Computed values

PBEsol run on anatase TiO2 co-doped with 4 Al and 4 Sb on Ti sites per 8 formula units, lowest arrangement found, stress-free (remark: the same calculation in r2SCAN+rVV10 missed its lab check; these methods wrongly put other TiO2 phases below rutile) finished: energy relative to the rutile phase = 180.7 meV per formula unit
ωB97X-D3(BJ) run on gaseous Ti(OH)4⁻, doublet, anion of: tetrahydroxotitanium finished: zero-point energy = 1.380 eV
scalar-relativistic ωB97M-V run on an isolated pair of neutral V and Hf atoms, lowest electronic state found, relative to the separate atoms (remark: not checked against measurements; lacks spin-orbit coupling, which matters here) finished: interaction energy (1.6 Å apart) = 4.050 eV, interaction energy (1.8 Å apart) = 0.342 eV, interaction energy (2 Å apart) = -0.584 eV
r2SCAN run on NiAl (CsCl prototype), Σ5 (210)[001] symmetric tilt GB, Al on Ni site, most stable site, one antisite atom per 0.73 nm² finished: shortest Al-Ni distance from the antisite atom = 2.37 Å, shortest Al-Al distance from the antisite atom = 2.58 Å, Voronoi volume of the Al antisite atom = 13.2 Å³